amorphous SiO2 with 2.1 OSiMe3 and 2.1 OH per nm², etch step (*O)3Si(OH) + HCl(g) → (*O)3SiCl + H2O(g) (HCl replacing OH), at the Si that starts bonded to O at 1.60, O at 1.61, O at 1.62 and O at 1.65 Å, whose 1.62 Å bond breaks, 1.45 nm² cell by r²SCAN+rVV10 (remark: one patch of a glass that a learned potential made; one site of one small amorphous model) → ΔZPE‡ (relative to the adsorbed state) 0.09 eV, zero-point correction to the barrier measured from the separated reactants 0.14 eV, ZPE(adsorbed reactant state) − ZPE(separated reactants) 0.05 eV, zero-point correction ΔE_ZPE to the energy of reaction from isolated reactants to isolated products 0.04 eV